- vapor-phase In(SH) splitting into one indium atom and SH: r2SCAN-D4//ωB97X-D3(BJ) (remark: not checked against measurements) ΔE_diss(0 K) 3.20 eV
- the gas-phase dissociation SiH3(NsBu2) → SiH2(NsBu2) + H: r2SCAN-D4//ωB97X-D3(BJ) (remark: not checked against measurements) ΔE_diss(0 K) 3.56 eV
- unimolecular gas-phase decomposition of FeH2(CO)2 to FeH2(CO) + CO: B2GP-PLYP-D3(BJ)//ωB97X-D3(BJ) (remark: not checked against measurements; a ground state's spin is unsure) ΔE_diss(0 K) 1.64 eV
- unimolecular gas-phase decomposition of RuCl2(CO) to RuCl2 + CO: r2SCAN-D4//ωB97X-D3(BJ) (remark: not checked against measurements) ΔE_diss(0 K) 1.70 eV
- splitting of a free Al(CF3)Cl2 molecule into neutral Al(CF3)Cl and Cl fragments: PBE0-D3(BJ)//ωB97X-D3(BJ) (remark: not checked against measurements) ΔE_diss(0 K) 4.85 eV
- splitting of a free NCl2Br molecule into neutral NClBr and Cl fragments: B2GP-PLYP-D3(BJ)//ωB97X-D3(BJ) (remark: not checked against measurements) ΔE_diss(0 K) 1.46 eV
- gas-phase dissociation ZnMe2(OMe2) → ZnMe2 + Me2O: PBE0-D3(BJ)//ωB97X-D3(BJ) (remark: not checked against measurements) ΔE_diss(0 K) 0.22 eV
- gas-phase dissociation Hacac → CH3C(OH)CHCO + CH3, parent molecule: acetylacetone (enol): CCSD(T)//ωB97X-D3(BJ) (remark: not checked against measurements) ΔE_diss(0 K) 3.77 eV
- the gas-phase dissociation ZnEt(nPr) → ZnEt + nPr: CCSD(T)//ωB97X-D3(BJ) (remark: not checked against measurements) ΔE_diss(0 K) 2.99 eV
- splitting of a free IF7 molecule into neutral IF6 and F fragments: ωB97M-V//ωB97X-D3(BJ) (remark: not checked against measurements; unsure, as CCSD(T) disagrees) ΔE_diss(0 K) 1.50 eV
- the gas-phase dissociation GeH2(tBu) → GeH(tBu) + H: PBE0-D3(BJ)//ωB97X-D3(BJ) (remark: not checked against measurements) ΔE_diss(0 K) 2.43 eV
- vapor-phase Ir(SiH3) splitting into one iridium atom and SiH3: PBE0-D3(BJ)//ωB97X-D3(BJ) (remark: not checked against measurements) ΔE_diss(0 K) 3.02 eV
- the gas-phase dissociation InHMe → InH + CH3: r2SCAN-D4//ωB97X-D3(BJ) (remark: not checked against measurements) ΔE_diss(0 K) 1.11 eV
- unimolecular gas-phase decomposition of Fe(CO)3(OH2) to Fe(CO)2(OH2) + CO: PBE0-D3(BJ)//ωB97X-D3(BJ) (remark: not checked against measurements) ΔE_diss(0 K) 1.52 eV
- gas-phase dissociation SiF3(OtBu) → SiF2(OtBu) + F: PBE0-D3(BJ)//ωB97X-D3(BJ) (remark: not checked against measurements) ΔE_diss(0 K) 6.77 eV
- gas-phase dissociation Mo(cod)(CO)4 → Mo(cod)(CO)3 + CO, cod: 1,5-cyclooctadiene: B2GP-PLYP-D3(BJ)//ωB97X-D3(BJ) (remark: not checked against measurements) ΔE_diss(0 K) 1.64 eV
- splitting of a free GeHCl molecule into neutral GeH and Cl fragments: r2SCAN-D4//ωB97X-D3(BJ) (remark: not checked against measurements) ΔE_diss(0 K) 4.07 eV
- gas-phase dissociation InMe2(acac) → InMe(acac) + CH3, acac: acetylacetonato: r2SCAN-D4//ωB97X-D3(BJ) (remark: not checked against measurements) ΔE_diss(0 K) 2.52 eV
- gas-phase dissociation Ta(vinyl)Cl4 → TaCl4 + C2H3: ωB97M-V//ωB97X-D3(BJ) (remark: not checked against measurements) ΔE_diss(0 K) 2.64 eV
- gas-phase dissociation AlCp → Al + Cp: B2GP-PLYP-D3(BJ)//ωB97X-D3(BJ) (remark: not checked against measurements) ΔE_diss(0 K) 4.01 eV
- gas-phase dissociation Hf(NMe2)2(OH)2 → Hf(NMe2)(OH)2 + NMe2: ωB97M-V//ωB97X-D3(BJ) (remark: not checked against measurements) ΔE_diss(0 K) 3.98 eV
- unimolecular gas-phase decomposition of SiCl3(NSi2H6) to SiCl3 + NSi2H6: CCSD(T)//ωB97X-D3(BJ) (remark: not checked against measurements) ΔE_diss(0 K) 5.06 eV
- gas-phase dissociation AlMe(nBu) → AlMe + nBu: CCSD(T)//ωB97X-D3(BJ) (remark: not checked against measurements) ΔE_diss(0 K) 1.63 eV
- gas-phase dissociation SiH2(NCMe) → SiH(NCMe) + H, NCMe: acetonitrile: ωB97M-V//ωB97X-D3(BJ) (remark: not checked against measurements) ΔE_diss(0 K) 3.17 eV
- splitting of a free TeOF3 molecule into neutral TeOF2 and F fragments: PBE0-D3(BJ)//ωB97X-D3(BJ) (remark: not checked against measurements) ΔE_diss(0 K) 1.91 eV
- unimolecular gas-phase decomposition of TiF2(NH3) to TiF2 + NH3: ωB97M-V//ωB97X-D3(BJ) (remark: not checked against measurements) ΔE_diss(0 K) 1.20 eV
- gas-phase dissociation Co(MeCp)2 → Co(MeCp) + MeCp: ωB97M-V//ωB97X-D3(BJ) (remark: not checked against measurements) ΔE_diss(0 K) 3.60 eV
- splitting of a free POCl molecule into neutral PCl and O fragments: PBE0-D3(BJ)//ωB97X-D3(BJ) (remark: not checked against measurements) ΔE_diss(0 K) 6.27 eV
- gas-phase dissociation ZnMe(Me-amd) → Zn(Me-amd) + CH3, Me-amd: N,N'-dimethylacetamidinato: ωB97M-V//ωB97X-D3(BJ) (remark: not checked against measurements) ΔE_diss(0 K) 3.19 eV
- the gas-phase dissociation AlHBr2 → AlHBr + Br: r2SCAN-D4//ωB97X-D3(BJ) (remark: not checked against measurements) ΔE_diss(0 K) 4.26 eV
- the gas-phase dissociation Mn(O2CH) → Mn + O2CH: ωB97M-V//ωB97X-D3(BJ) (remark: not checked against measurements) ΔE_diss(0 K) 3.62 eV
- gas-phase dissociation GaMe(OSiMe3) → Ga(OSiMe3) + CH3: PBE0-D3(BJ)//ωB97X-D3(BJ) (remark: not checked against measurements) ΔE_diss(0 K) 0.84 eV